compound, symmetry, functional, formation energy from the elements [eV atom⁻¹]
intermetallic Hf3Cu6Ga5, "Immm, orthorhombic", r2SCAN meta-GGA, -0.34
cesium lanthanum cadmium oxide (CsLaCdO3), "P2_1/m, monoclinic", r2SCAN meta-GGA, -2.21
lanthanum rhodium palladium boride (La2Rh2Pd4B), "P4/mmm, tetragonal", r2SCAN meta-GGA, -0.81
Ba2CrNbO6, Fm-3m, r2SCAN+U, -3.11